PBEsol ΔSCF on r2SCAN+rVV10 geometries run on pristine monoclinic HfO₂(-111), Cl atom (bonded to 3 Hf of the surface) of the adsorbed product of the step HfCl3* → HfCl2* + Cl* (earlier: HfCl4 dissociates at its bond to Cl), 0.76 nm⁻² coverage (remark: not checked against measurements; the product may have lower forms) finished: Cl 2p3/2 BE shift (reference: Cl attached to Hf in HfCl₄ vapor) = -2.29 eV
RPBE//PBE0-D3(BJ) run on the gas-phase reaction Si(CH3)3(N(CH3)2) → Si(CH3)(N(CH3)2) + C2H6 (remark: not checked against measurements) finished: heat of reaction, ΔH, at 298 K = 157.9 kJ/mol
r2SCAN + Boltzmann transport with a constant mean free path run on Nb₂B₃ (space group Cmcm, no. 63), after r2SCAN structural relaxation, unit cell with c < a < b (remark: not checked against measurements) finished: three-axis-averaged transverse orbital Δρ/ρ(0) at Bℓ = 100 T nm (ℓ the mean free path) = 2.1 %, three-axis-averaged transverse orbital Δρ/ρ(0) at Bℓ = 1000 T nm (ℓ the mean free path) = 50 %, relative resistivity change from orbital motion in a longitudinal magnetic field, averaged over three axes at Bℓ = 100 T nm = 1.0 %, relative resistivity change from orbital motion in a longitudinal magnetic field, averaged over three axes at Bℓ = 1000 T nm = 19 %
HSE06 run on β-trisilicon tetranitride, Nᵢ, charge -2, spin 1/2, about C1 symmetry, nucleus: N with 3 Si at 1.70 to 1.83 Å, 2.3 Å from the atom with the most spin (remark: this charge is never the stable one) finished: ¹⁴N principal hyperfine coupling constant (smallest in magnitude) = 1.31 MHz, ¹⁴N A-tensor eigenvalue of intermediate magnitude = 1.44 MHz, principal ¹⁴N hyperfine coupling constant of largest magnitude = 16.6 MHz, core-polarization correction to the ¹⁴N Fermi-contact hyperfine coupling = -4.89 MHz
r2SCAN run on amorphous oxide with a metal composition of In:Ga:Zn = 2:1:1, O atom (bonded to 2 In and 1 Zn; to 3 In and 1 Zn without the defect; 3.14 Å from the defect) at an O vacancy (charge 0; the missing O was bonded to 3 In and 1 Zn; nearest metals Zn at 1.8 Å, In at 1.9 Å, In at 2.1 Å, In at 2.2 Å and In at 3.6 Å) (remark: not checked against measurements; a learned potential made the glass; includes a lasting rearrangement of the glass; with the core hole its sign may differ) finished: initial-state chemical shift of the O 1s binding energy from its mean in the defect-free film = -0.22 eV, initial-state chemical shift of the O 1s XPS binding energy from the same atom's defect-free value = -0.16 eV
DD-PBE0 on HSE06 geometries run on elemental silicon-I, In_Si-Feᵢ associate, charge state +1, S = 2, approximately Cs symmetry finished: net spin magnetization summed over all Fe sites = 2.74 electrons, net spin magnetization summed over all In sites = 0.09 electrons, net spin magnetization summed over all Si sites = 1.17 electrons
ωB97M(2)//PBE0-D3(BJ) run on gas-phase reaction Sb(OEt)3 + NH3 → Sb(NH2)(OEt)2 + EtOH (remark: not checked against measurements; the barrier from the reactants' complex may be much higher) finished: single-step enthalpy of the transition state relative to separated reactants at 298 K = 76.8 kJ/mol
harmonic transition-state theory on optB88-vdW//rev-vdW-DF2 run on H atom transfer from adsorbed W(CH₃)₆ to the Si-terminated (112) surface of tetragonal WSi₂, leaving W(CH₂)(CH₃)₅* (remark: the same calculation in rev-vdW-DF2 missed its lab check on barriers; only an estimate, as no saddle converged) finished: log10 of the rate constant of the forward reaction in s⁻¹ at 200 °C = 5.5, log10 of the rate constant of the forward reaction in s⁻¹ at 300 °C = 6.5, log10 of the rate constant of the forward reaction in s⁻¹ at 400 °C = 7.2, log10 of the site-normalized backward rate constant in s⁻¹ at unit coverages, 300 °C = -2.8, log10 of the reactive sticking coefficient at 300 °C = -4.0
r2SCAN+rVV10//rev-vdW-DF2 run on conversion of adsorbed TaI₅ and adsorbed AlCl₂ into adsorbed TaI₄ and adsorbed AlCl₂I on Al-terminated Al₃Ta(110) (remark: the same calculation in rev-vdW-DF2 missed its lab check; a lower minimum lies just before the saddle; the top lies below the separated reactants or products) finished: E_act vs. separately adsorbed reactants = -0.11 eV
ωB97M(2)//PBE0-D3(BJ) run on the gas-phase reaction Sc(iPr-fmd)3 → Sc(iPr-fmd)2 + iPr-fmd, iPr-fmd: N,N'-diisopropylformamidinato (remark: not checked against measurements) finished: bond dissociation enthalpy at 298 K = 488.7 kJ/mol
HISS run on O-vacancy defect in a-In-Ga-Zn-O of metal composition In:Ga:Zn = 5:1:3 (atomic), S5 (168-atom structural model) (remark: a learned potential made the glass; not checked against measurements) finished: long-range migration barrier from the lowest-energy site, charge state +2 = 1.27 eV
ωB97M-V//ωB97X-D3(BJ) run on gas-phase dissociative electron attachment e⁻ + MoO2Cl2(NMe3) → MoO2Cl(NMe3) + Cl⁻ (remark: not checked against measurements) finished: thermodynamic threshold (T = 0 K) = -0.42 eV
one-shot HSE06 on r2SCAN+rVV10 orbitals and geometries run on a free-standing (100) film of 6 cation layers cut from rutile (P42/mnm) SnO2, in-plane lattice relaxed, with areas as cut, bare (remark: this method missed its lab check; the k-mesh can miss a band edge) finished: ionisation energy from the bulk band edge (mean of both faces) = 9.35 eV
r2SCAN run on iridium (space group Fm-3m, no. 225), shear plane (111), shear direction [1-10], remaining stresses zero (remark: past the first instability in r2SCAN) finished: ΔV/V_0 at shear strain γ = 12.2% = 0.9 %, ΔV/V_0 at shear strain γ = 14% = 1.1 %, ΔV/V_0 at shear strain γ = 15.8% = 1.4 %, ΔV/V_0 at shear strain γ = 17.5% = 1.7 %
vdW-DF2 run on SiHCl₃/(2×1)-O/Mo(110) with half a monolayer of threefold-site O, coverage 0.89 per nm², reacted: split into SiHCl2 (on O) and Cl (on Mo), 1 Si-Cl bond opened (remark: not checked against measurements; other products may be lower) finished: ΔE_ads, reactive, from the gas phase (exothermic < 0) = -1.45 eV
r2SCAN ΔSCF run on amorphous Al₂O₃ MIM capacitor with W(110) electrodes, Al atom (bonded to 6 O at 1.82 to 2.19 Å; 3.3 Å into the amorphous Al2O3 from the electrode's outer plane) in a stack (remark: atoms' shifts narrowly missed their lab check; one small model of the interface; the stack has a lower, rebuilt form; the oxide's binding energies are probably too high) finished: Al 2p XPS peak position in binding energy (E_F = 0, calibrated to one measured peak) = 75.42 eV